Simulation summary

* Sr2SiF8(001) surface [C2/m], 13.1 Å thin film: HSE06 hybrid DFT surface energy 0.51 J/m2